NbFeSi (Pnma) / r²SCAN / shear modulus μ: 106 GPa / tensile modulus: 267 GPa / lateral contraction ratio ν: 0.26 / ρ_calc: 7.06 g/cc / bulk modulus: 182 GPa / AU: 0.59
La2Ni2GeSi (P-6m2) / r²SCAN / imaginary dielectric function ε2 (interband only) at 0.5 eV: 47 / imaginary dielectric function ε2 (interband only) at 0.75 eV: 64 / imaginary dielectric function ε2 (interband only) at 1 eV: 32 / imaginary dielectric function ε2 (interband only) at 1.25 eV: 20 / imaginary dielectric function ε2 (interband only) at 1.5 eV: 17 / imaginary dielectric function ε2 (interband only) at 2 eV: 13
niobium cobalt silicide Nb4Co4Si7 (I4/mmm) / r²SCAN / real dielectric function ε1(633 nm): 4.0 / imaginary part of the dielectric function at 633 nm: 19
PbMg(SO4)2 (C2/m) / r2SCAN shifted to the HSE06 gap+SOC / direct-transition absorption onset at α = 1 × 10⁴ cm⁻¹: 5.58 eV / calculated optical absorption onset relative to Eg: 0.15 eV / direct-transition absorption onset at α = 10 × 10⁴ cm⁻¹: 5.70 eV / optical absorption coefficient for vertical transitions at a wavelength of 589 nm: 0.00 per μm / ideal solar cell efficiency η (thickness L = 0.5 μm, direct absorption): 0.0 %
Rh-Zn compound RhZn6 (Cmmm) / r²SCAN / average Bader charge of Rh: -0.84 e / average Bader charge of Zn: 0.14 e
lanthanum magnesium platinum oxide La2MgPtO6 (R-3) / r²SCAN / average volume per atom: 12.4 Å3/atom
VFe3Ni12 (P4/mmm) / r²SCAN / average volume per atom: 10.9 Å3/atom
La-Gd-Tl compound LaGdTl6 (P4/mmm) / r²SCAN / 5d orbital population per La atom (occupied states): 2.3 / normalized first moment of the occupied La 5d projected density of states about EF: -2.09 eV / 4f orbital population per La atom (occupied states): 0.1 / normalized first moment of the occupied La 4f projected density of states about EF: -1.28 eV / 5d orbital population per Gd atom (occupied states): 2.2 / normalized first moment of the occupied Gd 5d projected density of states about EF: -2.06 eV
Ta-Mo compound Ta3Mo13 (Amm2) / r²SCAN / worst-axis resistivity scaling figure of merit ρ0 × λ: 9.90 ×10⁻¹⁶ Ω m²
sodium silver chloride Na6AgCl8 (Fm-3m) / r²SCAN / intraband plasma frequency: 0.67 eV / RMS Fermi velocity: 0.92 ×10⁵ m/s / resistivity–mean free path product (ρλ): 108 ×10⁻¹⁶ Ω m² / spin polarization of the current: -100 %
ScZr2N3 (P-3m1) / r²SCAN / fraction of daylight transmitted by a 10-nm-thick film: 79 % / spectral width of the indefinite-permittivity range: 0.00 eV / interband ε2 averaged over 800–2500 nm: 17
LaZnZr2N4 (Cmcm) / r²SCAN / colour parameter L*: 52 / CIE 1976 a* coordinate: 8 / color parameter b*: -8 / C* (CIELAB color): 11